{"compound": "Hf₀.₅Zr₀.₅O₂ (polar orthorhombic Pca2₁) doped with Tb on 6.25% of the cation sublattice and charge-balanced by vacancies on 1.56% of O sites", "system": "σ = 0, Hf₁₅Zr₁₅Tb₂O₆₃ SQS (one configuration), monodomain, direction 1 = longest axis, direction 3 = +P defined from the fluorite structure", "method": "HSE06 hybrid DFT", "remark": "not checked against measurements", "e33 [C/m2]": -1.25, "e31 [C/m2]": -1.64, "e32 [C/m2]": -1.51, "e15 [C/m2]": -0.27, "e24 [C/m2]": 0.56}
{"compound": "amorphous In-Zn-O with In:Zn = 1:3", "system": "O atom (neighbours Zn at 1.95 Å (which has 3 O), Zn at 1.98 Å (4 O), Zn at 2.10 Å (3 O), In at 2.22 Å (6 O), Zn at 2.41 Å (4 O); 2.23 Å from the defect) at an O vacancy with one H 3.7 Å away (charge -1; as H on metal; the missing O was bonded to 4 Zn; the metals nearest to the vacant site are Zn at 1.3 Å, Zn at 1.7 Å, Zn at 1.7 Å, Zn at 2.8 Å and In at 3.3 Å)", "method": "HSE06 on r2SCAN geometries", "remark": "such values missed their lab check; a learned potential made the glass; it may ionize in a larger cell; metals trap two of the electrons, and in HSE06 such forms are almost never as stable as charge +1; includes a lasting rearrangement of the glass; the sign means little, as η is near 1", "C_Q(¹⁷O) [MHz]": -1.94, "EFG asymmetry parameter η": 0.91}
{"compound": "Al₇InN₈", "space_group": "Cm", "system": "substitutional Re on the Al site (ReAl), ordered-alloy cell, site 4b, N coordination number 4, mean interatomic distance to these N atoms 1.90 Å", "method": "r2SCAN with HSE06 band edges", "lowest stable charge state [e]": -1}
{"compound": "rutile germania", "system": "vacant Ge site (VGe), overall spin moment 2 μB when the defect charge is 0, 1 μB when it is -1", "method": "HSE06 hybrid DFT", "remark": "the same atoms are lower as another defect; such values missed their lab check", "reorganisation energy λ for q = 0, starting at the q = -1 equilibrium geometry [eV]": 1.06, "Huang–Rhys factor S for relaxation in charge state 0 from the geometry of charge state -1": 23, "effective phonon frequency ħΩ for charge state 0 in the 0/-1 configuration coordinate diagram [meV]": 38, "reorganisation energy λ for q = -1, starting at the q = 0 equilibrium geometry [eV]": 1.33, "Huang–Rhys factor S for relaxation in charge state -1 from the geometry of charge state 0": 28, "effective phonon frequency ħΩ for charge state -1 in the 0/-1 configuration coordinate diagram [meV]": 42}